DFT results

We ran r2SCAN+rVV10 on a surface O atom (bonded to Ga, and to Zr of the adsorbate; 0.6 Å below the adsorbate-free surface's top heavy atom) beside the adsorbed product of the step O-H* + O-Zr(NMe2)3* → (O)2Zr(NMe2)2* + HNMe2 (earlier: Zr(NMe2)4 binds at O-H and loses NMe2 as HNMe2) on amorphous InGaZnO₄ with 6.9 OH groups/nm² (at a coverage of 0.86/nm²) (remark: one small patch, and a learned potential made the glass; the surface is metastable, as it has a lower form; the product may have lower forms) and found that its d(O–Ga) is 1.79 Å and its substrate–adsorbate bond distance d(O–Zr) is 1.96 Å. We ran PBEsol at r2SCAN's lattice on the (O_{P}–O_{P}) defect complex in GaP (C1-symmetric defect with net charge -2) (remark: the cell may be too small) and found that its minimum O-Ga bond distance at the defect in the 64-site cell with one k-point is 1.875 Å and its ⟨d(O–Ga)⟩ over 3 neighbours for the defect's O with the longer nearest Ga separation (64-site supercell, one k-point) is 1.977 Å.